First-principles data

Task: estimate the HSE06 on r2SCAN geometries result for an In atom (bonded to 5 O; 3.90 Å from the defect) at an O vacancy (charge +2; the missing O was bonded to 1 In, 1 Ga and 2 Zn; nearest metals Zn at 2.2 Å, Zn at 2.4 Å, In at 2.4 Å, Ga at 3.0 Å and In at 3.6 Å) in InGaZnO4 in the amorphous phase (remark: such values missed their lab check, which had only other elements; a learned potential made the glass; includes a lasting rearrangement of the glass).
Answer: ¹¹⁵In quadrupolar coupling constant C_Q -165 MHz